Calculated properties

La2Mg4IrCu [Amm2] was studied in r²SCAN, where its volume per atom equals 23.1 Å^3/atom.